Simulation summary

According to r²SCAN, hexagonal close-packed Lu has a lowest optical phonon at the zone centre (negative if imaginary) of 68.91 cm⁻¹.
According to SevenNet-0 (machine-learned potential), monoclinic Hg₂MgS₃ (space group Cc, #9) has a lowest optical phonon at the zone centre (negative if imaginary) of 24.55 cm⁻¹.
At the PET-MAD-S 1.6 (machine-learned potential) level, orthorhombic Pd₅Si (space group Cmmm, #65) shows a lowest optical phonon at the zone centre (negative if imaginary) of -88.52 cm⁻¹.
According to LDA, tetragonal ZrK₂F₄Br₂ (space group I4/mmm, #139) has a lowest optical phonon at the zone centre (negative if imaginary) of 21.43 cm⁻¹.
At the PBEsol level, L12 Sn₃La shows a lowest optical phonon at the zone centre (negative if imaginary) of 60.12 cm⁻¹.
At the PBEsol level, orthorhombic SnAu₂S₂Se (space group Cmc2₁, #36) shows a lowest optical phonon at the zone centre (negative if imaginary) of 27.18 cm⁻¹.
At the PBEsol level, Li4Sn2S5O (space group Cm) shows a lowest optical phonon at the zone centre (negative if imaginary) of 52.03 cm⁻¹.
At the MACE-MPA-0 (machine-learned potential) level, tetragonal Mg₂GeO₄ (space group I4/mmm, #139) shows a lowest optical phonon at the zone centre (negative if imaginary) of -217.2 cm⁻¹.
At the PET-OMAD-S (machine-learned potential) level, orthorhombic NbTaZr₂Ge₂ (space group Immm, #71) shows a lowest optical phonon at the zone centre (negative if imaginary) of 108.6 cm⁻¹.
At the PET-OMat-S (machine-learned potential) level, V7Ir (space group I4/mmm) shows a lowest optical phonon at the zone centre (negative if imaginary) of 148.0 cm⁻¹.
At the LDA level, hexagonal Ni₃YSi₂ (space group P6/mmm, #191) shows a lowest optical phonon at the zone centre (negative if imaginary) of 37.51 cm⁻¹.
According to BEEF-vdW, Be4FePb (space group F-43m) has a lowest optical phonon at the zone centre (negative if imaginary) of 152.3 cm⁻¹.
According to LDA, tetragonal SnZn₃Ru₄ (space group I4/mmm, #139) has a lowest optical phonon at the zone centre (negative if imaginary) of 72.09 cm⁻¹.
According to LDA, tetragonal Au₂PtMg₃ (space group P4/mmm, #123) has a lowest optical phonon at the zone centre (negative if imaginary) of 68.55 cm⁻¹.
According to SevenNet-l3i5 (machine-learned potential), orthorhombic Bi₂FeIrO₈ (space group Cmmm, #65) has a lowest optical phonon at the zone centre (negative if imaginary) of 51.93 cm⁻¹.
At the PET-OMAD-S (machine-learned potential) level, trigonal Nb₂Li₂Se₃S (space group P3m1, #156) shows a lowest optical phonon at the zone centre (negative if imaginary) of 45.69 cm⁻¹.